{"compound": "monoclinic TaInCa2O6", "space_group": "P21/c, #14", "method": "r²SCANh", "remark": "without LO-TO splitting", "ω_max(Γ) [cm^-1]": 810}